DFT-PBEsol gives a neutral oxygen vacancy (VO) in zinc aluminate spinel (Fd-3m, No. 227) (supercell size: 28 atoms, reference: pure elements) (remark: doubtful: it includes the strain energy of another functional's geometry) an E_f of 5.97 eV.
DFT-PBE predicts that hexagonal Co6TiSi6 (P6/mmm, No. 191) has a near-Fermi-level density of states (DOS, window half-width ≈ 0.4 eV) of 0.678 states/eV per atom.